Calculated properties

r2SCAN gives Ni on Al's site in zinc-blende AlAs (space group F-43m) (neutral, 3 unpaired electrons) a Ni-As bond length (4 nearest As atoms) of 2.37 Å and a Ni–As stretching force constant for the 4 nearest As neighbors of 4.8 eV/Å².